1. diamond cubic Si (Fd-3m, no. 227), complex of a Sb substitutional and interstitial Si, charge 0, spin 1/2, about Cs symmetry, nucleus: Sb with 2 Si at 2.45 to 2.47 Å, part of the defect and with the most spin: DFT-HSE06 quadrupole coupling eQVzz/h of ¹²¹Sb -326 MHz, field-gradient asymmetry η 0.67, net spin on the atom (in its Voronoi cell) 0.419 electrons, net s spin on the atom (in its PAW sphere) 0.004 electrons, net p spin on the atom (in its PAW sphere) 0.243 electrons, net f spin on the atom (in its PAW sphere) -0.001 electrons